Computed values

Crystal	Symmetry	Case	Method	Remark	Surface energy [J/m²]
Cs2PtGe2	P-1	(110) surface	r2SCAN+rVV10	perhaps lowered by a distortion	0.38
monoclinic Al5As3S3(10-1) slab	P21, no. 4	-	r2SCAN+rVV10	-	0.67
tetragonal In4TiO4(101) slab	I-4, no. 82	-	r2SCAN+rVV10	-	0.34
monoclinic MnFeSi2(001) slab	P21, no. 4	-	r²SCAN	-	1.89
orthorhombic Ir2Cu3Ge2(011) slab	Ibam, no. 72	-	r²SCAN	perhaps lowered by a distortion	1.37
monoclinic PdRuSbTe3(100) slab	Pm, no. 6	-	r2SCAN+rVV10	-	0.73
rhombohedral K3Pd8Hg(11-20) slab	R3m, no. 160	-	r²SCAN	-	0.86
rhombohedral Sr3Sc2Te2O12(10-11) slab	R-3, no. 148	-	r²SCAN	-	1.36
KEr2CuS4	Cmcm	(131) surface	r²SCAN	-	0.64
cubic Ta3Co2OsN(111) slab	Fd-3m, no. 227	treated as non-magnetic	r²SCAN	-	2.72
K2Pd2V2OS7	P21	(001) surface	r2SCAN+U+rVV10	-	0.23
Ti3Ru6AlGe2	Immm	(100) surface	r²SCAN	-	2.50